Computed values

uncharged 180° domain wall in an NbOI2-type monolayer of NbOCl2, started within a pair of chains, two walls per 4 cells by r2SCAN+rVV10 (remark: not checked against measurements; the wall may be at a saddle, and functionals differ widely) → wall energy (negative if stripes are preferred) 1.05 meV/Å, wall width (from the steepest gradient between rows) 3.0 Å, peak polar displacement between the walls as a share of the uniform layer's 1
H interstitial in amorphous In-Ga-Zn-O (In:Ga:Zn = 3:2:1), hydroxyl form, q = -1, O bound to Ga/In at 1.88/2.42 Å, next-closest O to H 2.04 Å away by r²SCAN (remark: a learned potential made the glass; this method's wavenumbers just missed their lab check) → harmonic O-H stretch wavenumber 3608 cm-1, O-H bond length 0.972 Å, Bader charge of H 0.58 e
nitrogen on the oxygen site with added hydrogen near the interface of a-Al2O3 on a-InGaZnO4, 2.7 Å from interface 2 on the amorphous InGaZnO4 side by r²SCAN (remark: one site in one model; includes a wider rearrangement of the stack; not checked against measurements) → binding energy (positive if bound) relative to a free H atom (charge +1 before and after) 2.88 eV, binding energy (positive if bound) relative to a free H atom (Fermi level at the CBM of amorphous InGaZnO4) 3.54 eV
cadmium(II) sulfide (space group P63mc, No. 186), deformation-type intrinsic stacking fault (I2) on (0001), biaxially stretched by 2% in the plane by PBEsol on r2SCAN geometries → step in an electron's potential energy across the fault (going towards the cation face) -0.113 eV
clean amorphous HfO2 surface, etch step *HfBr2 + HBr(g) → *HfBr2-Br + H (on 1 O) (HBr splitting its H-Br bond; once the site has reacted with 2 HBr), surface area of 1.19 nm² per cell by ωB97M-V//r2SCAN+rVV10 (remark: not checked against measurements; a barrierless path may exist; a higher saddle may lie on the way; one patch of a glass that a learned potential made; other bonds change too; the product isn't quite the equation's) → reverse barrier 1.57 eV
4H-carborundum, Cu incorporated on the C sublattice (Cu_{C}), polytype 4H, site C(k), defect charge +3, Cu off-site after relaxation, scattering by free carriers excluded, direction-averaged by HSE06 (partly with r2SCAN force constants) + T-matrix and Boltzmann transport (remark: the same calculation in r2SCAN missed its lab check on dopants that give free carriers; the defect's scattering is probably a little low; may not be converged in the phonon mesh; rough, as it's largely extrapolated to long waves; from a small supercell, whose images affect the defect strongly) → lattice thermal conductivity at 300 K (1e21 defects/cm³) 48.6 W/(m K)
w-GaN:Dy with Dy at 16.7% of cation sites, fully relaxed Ga40Dy8N48 supercell, one special quasi-random structure by HSE (remark: not checked against measurements) → longitudinal sound speed along c at open circuit 6.73 km/s
onefold-coordinated O atom bonded to a single Al near the interface of amorphous Al2O3 on monolayer WSe2, 1.0 Å from interface 2 on the amorphous Al2O3 side by HSE06+D3(BJ) (remark: one site in one model; the defect moves or rebonds away from this site) → net spin moment (charge state -1) 0.00 μB, length of the O atom's shortest bond, to Al (charge state -1) 1.738 Å, intrinsic atomic orbital (IAO) charge of the O atom (charge state -1) -0.99 e
wurtzite GaN co-doped with Mg (4.17% of cation sites) and Ge (4.17% of cation sites), 0 GPa, Ga44Mg2Ge2N48 quasirandom supercell, single configuration, one polar domain by GGA-PBEsol (remark: not checked against measurements) → elastic constant C11 336 GPa, elastic constant C12 126 GPa, elastic constant C13 92 GPa, elastic constant C33 370 GPa, elastic constant C44 89 GPa
cleavage of the Si–O bond by aqueous HF2⁻ in the Si(OH)3-OSiH3 cluster model of SiO2, microsolvated by 3 extra waters, 1 mol/L etchant, associative route by DLPNO-CCSD(T)/CBS//B3LYP-D4 plus ωB97M-V/SMD solvation (remark: this method missed its lab check) → Gibbs energy of the reactant complex relative to the separated reactants (25 °C) 26.3 kJ/mol, Gibbs energy of the first transition state relative to the separated reactants (Si-F forms and H transfer, 25 °C) 54.0 kJ/mol, Gibbs energy of the intermediate relative to the separated reactants (adduct, 25 °C) 32.5 kJ/mol, Gibbs energy of the second transition state relative to the separated reactants (Si-O breaks and H transfer, 25 °C) 43.7 kJ/mol, Gibbs energy of the product complex relative to the separated reactants (25 °C) 8.6 kJ/mol
Al in place of one Sc atom 2.6 Å below the Al/Sc-terminated Al3Sc(111) surface by BEEF-vdW on rescaled rev-vdW-DF2 geometries (remark: the same calculation in rev-vdW-DF2 missed its lab check on pure metals) → substitution energy (Al taken from solid Al, Sc returned to solid Sc) 2.15 eV, segregation energy (from the like site 4.9 Å deep, negative if this site is favored) -0.44 eV
Cu + Xe system (two neutral atoms in free space), lowest-energy state found, with respect to the isolated atoms by scalar-relativistic MP2 (remark: not checked against measurements) → interaction energy (2.2 Å apart) 0.596 eV, interaction energy (2.4 Å apart) 0.226 eV, interaction energy (2.6 Å apart) 0.099 eV
Al7 N8 Sc1 (space group Cm, No. 8), P incorporated on the Al sublattice (P_{Al}), ordered-alloy cell, site 2a, N coordination number 4, mean interatomic distance to these N atoms 1.91 Å by r2SCAN with HSE06 band edges (remark: a charge may not be stable) → zero phonon line (hole capture at charge -1) 4.34 eV, relaxation energy (hole capture at charge -1) 1.35 eV, mean phonon energy (hole capture at charge -1) 52 meV, lower bound on the Huang Rhys factor (hole capture at charge -1) 25.8, classical barrier to nonradiative capture (hole capture at charge -1) 1.66 eV, emission width at 300 K (hole capture at charge -1) 0.71 eV
gaseous OPh, name: phenoxyl radical by PBE0-D3(BJ)//ωB97X-D3(BJ) → adiabatic ionization energy 8.71 eV
amorphous Si3N4 surface with 4.3 NH2 nm⁻² and 4.3 NH nm⁻², Mo(CO)6 adsorbed on a full inhibitor layer of benzotriazole (bound by benzotriazole + NH2* → C6H4N3* + NH3; 3.4 per nm²), supercell area 1.16 nm², p_gas = 10 Pa by transition-state theory on HSE06-D3(BJ)//r2SCAN+rVV10 (remark: not checked against measurements; one patch of a glass that a learned potential made; the slab has a lower form; with estimated vibrations) → log10 of the equilibrium fractional coverage by the intact molecule, ignoring reactions (250 °C) -6.6
mono-Cl-terminated Ge(111), one Cl per top-layer Ge, etch step (*Ge)3GeCl + Cl2(g) → (*Ge)2GeCl2 + *GeCl (Cl2 breaking the Ge-Ge back bond), surface area of 1.25 nm² per cell by rev-vdW-DF2//r2SCAN+rVV10 (remark: not checked against measurements; a ligand bridges two atoms, which the equation doesn't show; other bonds change too) → reaction energy (from the separated reactants to the product) 0.73 eV
InGaZnO4 (space group P2/m), Mg on Zn's site next to a vacancy of Zn, Ga and Zn ordered in rows, charge -1, spin 1/2, about C1 symmetry, nucleus: Ga with 4 O at 1.82 to 1.89 Å, 2.39 Å from the atom with the most spin by DD-PBE0 on HSE06 geometries (remark: this charge is never the stable one) → quadrupole coupling eQVzz/h of ⁶⁹Ga -20.0 MHz, net spin on the atom (in its Voronoi cell) -0.005 electrons
an isolated pair of neutral Ne and Lu atoms, lowest electronic state found, classical scattering by the repulsive part of the potential, by centre-of-mass energy by scalar-relativistic ωB97M-V (remark: not checked against measurements) → momentum-transfer cross section (at 100 eV) 3.26 Å², momentum-transfer cross section (at 300 eV) 1.92 Å², momentum-transfer cross section (at 1000 eV) 1.01 Å², momentum-transfer cross section (at 3000 eV) 0.500 Å²
Σ11 (554)/(-1-18)[1-10] asymmetric tilt grain boundary in bcc W by RPBE (remark: not checked against measurements) → work of separation 4.58 J/m²
Ba + Re system (two neutral atoms in free space), lowest-energy spin-unrestricted solution found by scalar-relativistic r2SCAN → net number of unpaired spins (0.4 Å apart) 1, net number of unpaired spins (0.45 Å apart) 1, net number of unpaired spins (0.5 Å apart) 1, net number of unpaired spins (0.6 Å apart) 1, net number of unpaired spins (0.8 Å apart) 1, net number of unpaired spins (0.9 Å apart) 1
TiN/o-Hf0.5Zr0.5O2/TiN stack in short circuit ((001)-oriented Pca2_1 film, Ti-terminated (111) electrodes), 8 cation planes thick, ordered alloy, rock-salt TiN strained to fit the film, abrupt single-domain model, polarization counted from cubic fluorite, with 1 O removed for each outermost cation at its top interface, polarized away from the top interface by RPBE on r2SCAN+rVV10 geometries (remark: the same calculation in HSE06 missed its lab check; the film became distorted at an interface) → electron barrier (interface that the polarization points away from) 0.95 eV, electron barrier (interface that the polarization points toward) 0.45 eV, hole barrier (interface that the polarization points away from) 3.17 eV, hole barrier (interface that the polarization points toward) 3.67 eV
a-InGaZnO (In:Ga:Zn = 3:1:1), Zn atom (bonded to 3 O and 1 H; to 4 O without the defect; 2.05 Å from the defect) at an O vacancy holding two H (charge +2; as one H on metal and a hydroxyl; the missing O was bonded to 2 In and 2 Zn; nearest metals In at 2.0 Å, Zn at 2.2 Å, In at 2.4 Å, Zn at 2.7 Å and Zn at 3.1 Å) by r²SCAN (remark: such values missed their lab check; a learned potential made the glass) → quadrupole coupling C_Q of ⁶⁷Zn 36.2 MHz, field-gradient asymmetry η 0.72
gas-phase reaction AlH2(CH3) → AlH(CH2) + H2 by RPBE//PBE0-D3(BJ) (remark: the same calculation in ωB97M-V missed its lab check on main-group barriers) → activation enthalpy at 298 K (one step) 261.0 kJ/mol
Si(111), with one Cl on each top Si atom, etch step Cl2(g) → Cl (held as an anion, near the surface but with no covalent bond to it) + Cl (on its neighbour Si and the site's own Si), with the surface's Si-Si (the named bond) parted (the first reaction of Cl2 near the Si-Si back bond of (*Si)2SiCl2; once the site has reacted with 1 Cl2), 1.15 nm² cell by RPBE//r2SCAN+rVV10 (remark: r2SCAN+rVV10 missed its lab check on barriers; an adsorbed atom starts beneath the surface; another bond may react more easily; includes the strain of a crowded layer) → activation barrier (from the adsorbed state) 1.72 eV, transition-state energy (relative to the separated reactants) 1.82 eV, reverse barrier 1.19 eV, overall barrier (largest rise from any state to a later one) 1.82 eV
the reaction CH2CH* → C2H2* + H* on Ir(211) by harmonic transition-state theory on rev-vdW-DF2 (remark: this method missed its lab check on barriers) → log10 of the forward rate constant in s⁻¹ (200 °C) 7.6, log10 of the forward rate constant in s⁻¹ (300 °C) 8.5, log10 of the forward rate constant in s⁻¹ (400 °C) 9.1, log10 of the backward rate constant in s⁻¹ (300 °C, per site at unit coverages) 4.2
Al(Me-amd)I2 adsorbed on Al-terminated θ-CuAl2(001), Me-amd: N,N'-dimethylacetamidinate by RPBE//rev-vdW-DF2 (remark: the same calculation in rev-vdW-DF2 missed its lab check) → adsorption energy (negative if bound) -0.05 eV, formation energy (against Al(s), CH4(g), NH3(g), HI(g) and H2(g)) 2.17 eV
one Pt adatom on free-standing 1L 1H-MoS2 with one substitutional Nb (Nb_Mo) by RPBE on r2SCAN+rVV10 geometries (remark: not checked against measurements) → barrier to pass through the sheet from where it lands 4.34 eV
H2O2 on bare low-quartz SiO2(0001) with siloxane bridges, molecularly adsorbed at 0.70 per nm² by rev-vdW-DF2//r2SCAN+rVV10 (remark: not checked against measurements) → adsorption energy (negative if bound) -0.25 eV
Sr3Ti2O7:Zr (Ruddlesden-Popper structure, 2 Zr in place of Ti per 2 f.u.), most stable ordering identified (P21/m), optimized at zero stress by DD-PBE0 on r2SCAN+rVV10 geometries (remark: not checked against measurements; its symmetry isn't settled) → calculated band gap 4.56 eV
single Hf adatom on freestanding graphene with a divacancy passivated by 4 H atoms, one per edge atom, in its adsorbed configuration by r2SCAN+rVV10 → Bader charge of Hf 1.88 e, Hirshfeld moment of Hf 0.00 μB, net spin moment 0 μB, shortest Hf-C distance 2.18 Å, shortest Hf-H distance 2.19 Å
*TiHCl → *TiCl + *H on the N/Ti-terminated TiN(100) facet by harmonic transition-state theory on rev-vdW-DF2 (remark: this method missed its lab check on barriers; the saddle has no imaginary mode on a rigid slab) → log10 of the forward rate constant in s⁻¹ (200 °C) -3.7, log10 of the forward rate constant in s⁻¹ (300 °C) -0.8, log10 of the forward rate constant in s⁻¹ (400 °C) 1.2, log10 of the backward rate constant in s⁻¹ (300 °C, per site at unit coverages) 10.5
a-InGaZnO (In:Ga:Zn = 2:1:3), O atom (bonded to 1 In and 3 Zn; 2.52 Å from the defect) at interstitial H (charge -1; as H on metal; nearest metals Zn at 1.6 Å, Zn at 1.7 Å, In at 2.9 Å, In at 3.1 Å and Zn at 3.3 Å) by LAK on r2SCAN geometries (remark: such values missed their lab check; a learned potential made the glass; usually not the lowest form at this charge) → quadrupole coupling C_Q of ¹⁷O -2.91 MHz